Simulation summary

crystal, space group, case, theory, B_0 [GPa]
Au-Cu-Sn compound Au2CuSn4, R-3m, on the lattice of Au2AgSn4, PET-OMAD-S (machine-learned potential), 57
Y-Au-Cd compound Y4AuCd, P4/mmm, -, PBEsol, 56
CsMnVF6 (cesium manganese vanadium fluoride), P312, -, MACE-MPA-0 (machine-learned potential), 17
Pt5TiGe3 (platinum titanium germanide), Amm2, -, PET-OMat-S (machine-learned potential), 151
Ni-Cu-Sn compound NiCuSn2, P2_1/m, -, PET-OMat-S (machine-learned potential), 89
Cr3MnO8 (chromium manganese oxide), Cm, -, PET-OMat-S (machine-learned potential), 131
TiTaMoCo, Imm2, -, PBEsol, 204
Y8InSb3Te4, R-3m, -, MACE-MPA-0 (machine-learned potential), 54